Simulation summary

With rMS-RPBEl, we obtain for monoclinic C₃Hf₄Lu₂N₃ (#10) a computed band gap of 0.00 eV.